First-principles data

| Formula | Symmetry | Functional | Bulk modulus [GPa] |
|---|---|---|---|
| Al4As3Sb | Cm | DFT (PBEsol) | 66 |